Computed values

compound	space group	method	average volume per atom [Å3/atom]
hexagonal strontium nickelate	P63/mmc	r²SCAN+U	12
CsLiScIn3	P4/nmm	r²SCAN+rVV10	34